Computed values

According to rev-vdW-DF2, the band of the skeletal bend at W bonded to five F and O (mixed with the torsion of OH bonded to Si; one mode per cell) at the reacting site after the step O-SiMe3* + WF6 → O-WF5* + SiMe3F (earlier: SiMe3(NMe2) binds at O-H and loses NMe2 as HNMe2) on α-cristobalite SiO2(101) slab bearing 4.9 single silanols (≡Si-OH) per square nanometer of surface (1.6 nm² supercell) (remark: not checked against measurements; the product may have lower forms; less sure, as it couples to atoms that were held) has an out-of-plane IR intensity per cell of 0.3 km/mol.